According to r2SCAN meta-GGA, a Cd substitutional on Ga (Cd_Ga) (14-fold site) in ScRuGa₃ (space group Pm3̄m) (1 in 18) has a substitution energy E_sub of 0.2 eV.
According to HSE06 hybrid DFT, a (101) slab of CoPt₄Ni (space group P4/mmm) (10.5 Å film) has a near-Fermi-level density of states (DOS, window half-width ≈ 0.2 eV) of 0.338 states/eV per atom, a degree of spin polarisation around EF of -5.46 % and a largest local magnetic moment (spin contribution) of 2.461 μB.
According to r2SCAN meta-GGA, Heusler GdAu₂In (remark: doubtful: it includes the strain energy of another functional's geometry) has a formation energy from the elements of -0.7 eV per atom.
At the r²SCAN+D3(BJ) level, an Al substitutional on Sn (Al_Sn) in TaSn₂S₄Se₂ (space group P3̄m1) (1 in 8) shows an a of 3.589 Å, a unit-cell edge length c of 18.09 Å, an avg. dopant–NN distance (6 neighbors) of 2.502 Å and an atomic volume change ΔΩ/Ω0 of -1.810 %.
At the HSE06+BSE level, NaScAs2O7 (space group C2) shows a binding energy of the first direct exciton of 1.040 eV, an E_opt (first bright exciton) of 4.810 eV and a n(589 nm) with excitonic effects of 1.875.
At the GGA-PBEsol level, the (110) surface of Ba3Au2Ge4 (space group C2/m) (8.3 Å film) shows a specific surface energy of 0.7 J/m2.
According to r2SCAN meta-GGA, a neutral Cu-on-Ru antisite (Cu_Ru) in RuCu₂O₅ (space group C2/m) (32-atom cell, from the pure elements) has a formation energy of 3.4 eV.
At the HSE06 hybrid DFT level, a (112̄0) slab of WC-type HfS (space group P6̄m2) (8.4 Å film) (remark: doubtful: it includes the strain energy of another functional's geometry) shows a specific surface energy of 2.1 J/m2.
According to GGA-PBEsol, Mg₂CdZn₂Se₅ (space group P1) has an a of 4.123 Å, a b lattice parameter of 4.123 Å and a unit-cell edge length c of 17.11 Å.
According to PBEsol+DMFT, a neutral S-site vacancy (V_S) (site 1 of 8) in SnNb₂MoS₈ (space group P3m1) (36-atom cell) has a largest screened d-shell local moment in the paramagnetic phase of 0.294 μB and a maximum instantaneous local moment of a d shell of 1.758 μB.
According to GAM, a (001) slab of CdZrF₆ (space group Fm3̄m) (16.9 Å film) has an IP of 9.7 eV.
At the r²SCAN-L level, a Nb substitutional on Si (Nb_Si) (6-fold site) in benitoite-type BaSi₄O₉ (1 in 8) shows a net μ_spin per cell of 1 μB and a largest local magnetic moment (spin contribution) of 0.784 μB.
According to SOGGA, Ni₆Cu₂SnPb₁₁ (space group Pm) (remark: doubtful: it includes the strain energy of another functional's geometry) has a formation energy from the elements of 0.1 eV per atom.
According to HSE06 hybrid DFT, InAl5 (space group P2/m) has a theoretical bandgap energy of 0.0 eV.
According to HSE06 hybrid DFT, a neutral Zr-on-Ti antisite in a sheet of ZrTi3Te8 (36-atom cell) has a theoretical highest occupied to lowest unoccupied eigenvalue gap of 0.043 eV.
According to HSE06 hybrid DFT, a (100) slab of Ba₄As₂O (space group I4mm) (10.1 Å film) (remark: doubtful: it includes the strain energy of another functional's geometry) has a specific surface energy of 0.4 J/m2.